DFT results

| Formula | Symmetry | Functional | Result |
|---|---|---|---|
| Ru6UP4 | P-6m2 | r2SCAN | resistivity times mean free path along worst axis 30.1 ×10⁻¹⁶ Ω m²; spin polarisation of current -37 % |
| Mn5As4 | I4/m | r2SCAN | resistivity times mean free path along worst axis 48.8 ×10⁻¹⁶ Ω m² |
| Hf3SiC2 | P63/mmc | r2SCAN | resistivity times mean free path along worst axis 16.5 ×10⁻¹⁶ Ω m² |
| Pt6Fe5Ta | Cmmm | r2SCAN | resistivity times mean free path along worst axis 13.1 ×10⁻¹⁶ Ω m²; spin polarisation of current 9 % |
| Zn2Ni2MgLa | P-3m1 | r2SCAN | resistivity times mean free path along worst axis 29.7 ×10⁻¹⁶ Ω m² |
| Ir4LaSe8 | R-3m | r2SCAN | resistivity times mean free path along worst axis 54.7 ×10⁻¹⁶ Ω m² |
| BiRhSr | P21/m | r2SCAN+rVV10 | resistivity times mean free path along worst axis 251 ×10⁻¹⁶ Ω m² |
| ZnCu2Mg2 | C2/c | r2SCAN | resistivity times mean free path along worst axis 14.8 ×10⁻¹⁶ Ω m² |
| Ga3PtRu2Sc3 | P-62m | r2SCAN | resistivity times mean free path along worst axis 26.1 ×10⁻¹⁶ Ω m² |
| Pt8MgLa3 | R3m | r2SCAN | resistivity times mean free path along worst axis 27.9 ×10⁻¹⁶ Ω m² |
| ordered In1.5Ga0.5Sn | Cmmm | r2SCAN | resistivity times mean free path along worst axis 21.7 ×10⁻¹⁶ Ω m² |
| Ta5Hf | Cmmm | r2SCAN | resistivity times mean free path along worst axis 8.42 ×10⁻¹⁶ Ω m² |